Simulation summary

Formula & System & Functional & Remark & Ferroelectric switching energy barrier [meV per formula unit] \\
\hline
polar o-Hf$_{0.5}$Zr$_{0.5}$O$_2$ with 6.25% of the cations replaced by Lu and 1.56% of the O sites left vacant as compensation & (111) thin film, 0% epitaxial strain, one Hf$_{15}$Zr$_{15}$Lu$_2$O$_{63}$ SQS supercell, lowest unconstrained path found for ferroelectric switching of 32 f.u. & r2SCAN meta-GGA & not checked against measurements; its saddle is one of uniform reversal & 43.1 \\